First-principles data

- [Hf(C₂H₃O₂)₂(OH)₄]2- (solvent: water), distorted pentagonal bipyramidal, singlet, ligand bound by 3 carboxyl O; ligand, in any protonation state: acetate: B3LYP-D4/C-PCM with no outer waters d_min(Hf–O_carboxyl) 2.226 angstrom, max r(Hf–O) for bound carboxyl O 2.426 angstrom, shortest Hf–O(hydroxo) bond distance 2.077 angstrom, longest Hf–OH bond length 2.086 angstrom